Computed values

We ran DFT (PBEsol) on Cd3F2Br3Cl in Fmm2 (remark: doubtful) and found that its hole mass (harmonic mean over directions) is 1.692 m_e.

When ScFeCl6 in R3, rhombohedral is calculated with rev-vdW-DF2 (remark: doubtful), the hole mass (harmonic mean over directions) is 4.088 m_e.

When HfZr2Si3N8 in Pm, monoclinic is calculated with DFT (PBEsol) (remark: doubtful), the hole mass (harmonic mean over directions) is 1.708 m_e.

We ran DFT (PBEsol) on CuAlW2O8 in C2/c, monoclinic and found that its hole mass (harmonic mean over directions) is 2.454 m_e.

When HfTiSi2O8 in Imm2, orthorhombic is calculated with r2SCAN+rVV10, the hole mass (harmonic mean over directions) is 1.663 m_e.

We ran DFT (PBE) on YScIn4Al2N8 in Fmm2, orthorhombic and found that its hole mass (harmonic mean over directions) is 0.540 m_e and its highest zone-centre vibration of the computed cell is 652.3 cm⁻¹.

When a two-dimensional (2D) nanosheet of BP (boron phosphide) in P6_3/mmc, hexagonal (2 layers thick) is calculated with DFT-LDA (remark: doubtful: the gap is so narrow that the bands may be inverted), the hole mass (harmonic mean over directions) is 0.087 m_e.

We ran PBE+D3(BJ) on a two-dimensional (2D) nanosheet of WMoS2Se2 in Pm, monoclinic (1 layer thick) and found that its hole mass (harmonic mean over directions) is 0.568 m_e.

We ran DFT (PBEsol) on Ga2Al3P2As3 in Cm and found that its hole mass (harmonic mean over directions) is 0.224 m_e, its shear modulus (Hill average) is 43.75 GPa, its Young's modulus (Hill average) is 110.3 GPa, its Poisson's ratio (Hill average) is 0.260 and its Vickers hardness (empirical estimate) is 6.606 GPa.

When Zr2GeSi3N8 in Pm is calculated with DFT (PBE) (remark: doubtful), the hole mass (harmonic mean over directions) is 1.556 m_e.

We ran PBE+D3(BJ) on a two-dimensional (2D) nanosheet of Bi3Sb3Se8S and found that its hole mass (harmonic mean over directions) is 0.996 m_e.

When InGa2AlO6 in R3, rhombohedral is calculated with DFT-LDA (remark: doubtful), the hole mass (harmonic mean over directions) is 2.166 m_e.

We ran DFT-LDA on Li9P2N in R-3m, rhombohedral and found that its hole mass (harmonic mean over directions) is 0.927 m_e.

When MnS2 in P-1 is calculated with DFT-LDA (remark: doubtful: the gap is so narrow that the bands may be inverted), the hole mass (harmonic mean over directions) is 1.168 m_e.

We ran DFT (PBEsol) on Bi4SeS5 in P21/m (remark: doubtful) and found that its hole mass (harmonic mean over directions) is 0.949 m_e.

When AlGaH6 in Imma, orthorhombic is calculated with DFT (PBEsol), the hole mass (harmonic mean over directions) is 0.513 m_e, the shear modulus (Hill average) is 29.96 GPa, the Young's modulus (Hill average) is 68.98 GPa, the highest zone-centre vibration of the computed cell is 1829 cm⁻¹, the energy of mixing from AlH3 and GaH3 in the Fd-3m structure is 12.65 meV/atom and the Poisson's ratio (Hill average) is 0.151.

We ran DFT (PBEsol) on ScInAlN3 in P3m1, trigonal and found that its hole mass (harmonic mean over directions) is 0.696 m_e, its shear modulus (Hill average) is 127.2 GPa, its Young's modulus (Hill average) is 318.3 GPa, its elastic constant C11 is 405.1 GPa and its elastic constant C12 is 134.3 GPa.

We ran AM05 on MgZnIn4O8 in F-43m, cubic (remark: doubtful) and found that its hole mass (harmonic mean over directions) is 1.639 m_e.

We ran PW91 on RbKCu2O4 in Amm2, orthorhombic (remark: doubtful) and found that its hole mass (harmonic mean over directions) is 2.455 m_e.

When LiGaAsI in R3m, rhombohedral is calculated with r2SCAN meta-GGA (remark: doubtful), the hole mass (harmonic mean over directions) is 0.194 m_e.

When HfZrGeSiO8 in I-4, tetragonal is calculated with DFT (PBEsol) (remark: doubtful), the hole mass (harmonic mean over directions) is 1.499 m_e.

When a two-dimensional (2D) nanosheet of Bi2Sb4Se6Te3 in C2/m, monoclinic (2 layers thick) is calculated with PBEsol+D3(BJ), the hole mass (harmonic mean over directions) is 0.312 m_e.

When PbBiSbO3S3 in P1, triclinic is calculated with LAK, the hole mass (harmonic mean over directions) is 1.528 m_e.

We ran PBE+D3(BJ) on a two-dimensional (2D) nanosheet of InGaSe2 in P-3m1, trigonal (3 layers thick) and found that its hole mass (harmonic mean over directions) is 1.601 m_e.